The (110) surface of V2ZnAl [P4/mmm] (9.1 Å film) was studied in PBEsol, where its surface energy σ equals 2.06 J m⁻².

Within MACE-MPA-0 (machine-learned potential), TiCrAlC [#164] is found to have a volume per atom of 12.4 Å3/atom.

Within LDA, Zn at the In position (ZnIn) in GaInO3 [#155] (1 in every 8 substituted) is found to have a total spin magnetic moment of the cell of 0.989 Bohr magnetons and a maximum spin magnetic moment on a single atom of 0.095 Bohr magnetons.

Neutral antisite Ta on the Cu sublattice (TaCu) (site 2 of 3) in Cu6TaNbTe8 [#111] (32 atoms/cell) was studied in PBE (remark: doubtful: the moment doesn't fit the electron count, so bands are partly filled on this k-mesh), where its total spin magnetic moment of the cell equals 0.875 Bohr magnetons and its maximum spin magnetic moment on a single atom equals 0.285 Bohr magnetons.

Within HSE06@PBE, the (110) facet of CsRbPtCl6 [#216] (14.7 Å thick) is found to have a calculated energy gap of 3.31 eV.

Zn4Te3Se [#215] was studied in PBEsol, where its birefringence Δn (n_e − n_o) equals 0.000.

Within PET-OMat-S (machine-learned potential), the (001) facet of Zr3CN2 [#71] (9.8 Å thick) is found to have a surface energy σ of 2.10 J m⁻².

Sb4SeSTe4 [Pm] was studied in PET-MAD-S 1.6 (machine-learned potential), where its polycrystalline shear wave velocity equals 1.443 km s⁻¹ and its θ_D from the mean sound velocity equals 149.8 K.

Within LDA, Pb5S4Se [#139] is found to have a lowest q = 0 optical phonon frequency ν_opt (minus sign if imaginary) of 25.85 cm⁻¹.

Within PBE, the (10-10) surface of HfZrC2 [R-3m] (4.7 Å film) (remark: doubtful: it includes the strain energy of another functional's geometry) is found to have a surface energy σ of 3.98 J m⁻².

Within PBE, the (10-11) surface of α-Ga2O3 [R-3c] (8.4 Å film) is found to have a surface energy σ of 1.15 J m⁻².

Within MACE-MPA-0 (machine-learned potential), the (10-10) surface of Al5GaN6 [P31m] (9.4 Å film) is found to have a surface energy σ of 2.09 J m⁻².

A sheet of rhombohedral Bi2Se3 [R-3m] (3 layers) was studied in PBE+D3(BJ), where its E_vac − E_CBM equals 5.11 eV.

A (110) film of InLiO (about 9 Å thick (on the ordered crystal's own axes), with Au for the outermost In) was studied in PBE, where its average DOS within approximately ±0.2 eV of the Fermi level equals 0.189 states/eV per atom.

Within SCAN, Bi at the Si position (BiSi) (site 3 of 3) in Sn2Si3Ge5 [#8] (1 in every 9 substituted) is found to have a calculated energy separation between the highest filled and lowest empty states of 0.000 eV.

Within HSE06@PBE, a 2D slab of Sn3S4Se2 [#12] (1L nanosheet) is found to have an ionization energy of 6.63 eV.

A neutral Mo-on-W antisite (site 3 of 3) in W3MoO12 [P4mm] (32-atom cell, from the pure elements) was studied in PBEsol (remark: doubtful), where its ΔE_f equals 0.95 eV.

2H-WTe2 [P63/mmc] was studied in optB86b-vdW, where its calculated energy gap equals 0.80 eV. Experiment gives WTe2 (1T') a band gap of 0.06 eV (monolayer, film, epitaxial, approximate, spin-orbit gap, STS and ARPES).

Within PBE, Cl at the S position (ClS) in aluminium sulfide [#167] (1 in every 18 substituted) is found to have a unit-cell edge length a of 6.098 angstrom, a cell parameter along the c axis of 16.63 angstrom, a mean dopant-site bond length (CN = 4) of 2.640 angstrom and a relative change in mean atomic volume of 1.471 %.

Within PBE, Ga2Al3As2Sb2P [Cm] is found to have an average electron effective mass of 0.07 m₀.

Within r2SCAN, the (001) facet of rocksalt barium oxide [#225] (8.2 Å thick) is found to have an ionization energy of 3.19 eV. In experiments on BaO (Fm-3m), the ionisation energy is 5 eV (photoemission threshold).

Within PBE+D3(BJ), a (100) slab of barium hydride chloride (~9 Å thick, outermost Ba replaced by Sr) is found to have an ionization energy of 5.63 eV.

Within PBEsol, In3PAsSb [#44] is found to have a ΔH_f of -0.12 eV per atom.

The (001) surface of RbF [Fm-3m] (13.7 Å film) was studied in HSE06@PBE, where its E_vac − E_CBM equals 0.62 eV.

The (10-10) facet of Hf2CN [#164] (5.5 Å thick) was studied in PBEsol, where its WF equals 3.50 eV.

TaNb2C3 [#155] was studied in PET-MAD-S 1.6 (machine-learned potential), where its volume per atom equals 11.6 Å3/atom.

Within SevenNet-l3i5 (machine-learned potential), the (11-20) facet of MgSnSTe [#160] (18.3 Å thick) is found to have a surface energy σ of 0.28 J m⁻².

K3AgCrSeO8 [#156] was studied in PBE, where its ΔH_f equals -1.49 eV per atom.

The (001) surface of ReSi [P213] (4.8 Å film) was studied in PBE, where its WF equals 5.01 eV.

Within vdW-DF-cx, the (010) facet of hafnium titanate [#7] (5.0 Å thick) is found to have an ionization energy of 7.80 eV.

Within r2SCAN, CoPt2NiSi2 [R3m] is found to have a unit-cell edge length a of 3.808 angstrom and a cell parameter along the c axis of 19.60 angstrom.

Within PBEsol, W at the Zr position (WZr) in FeB-type zirconium monosilicide (dopant: W, 6.25%) is found to have an average DOS within approximately ±0.4 eV of the Fermi level of 0.340 states/eV per atom.